cubic CrMn2Ru in Fm-3m, No. 225, with the lattice vectors of CrMn2Ni
functional: r2SCAN+rVV10
remark: doubtful: a control may not isolate what it is meant to, or may not be quite as described
net moment: 2.03 μB/atom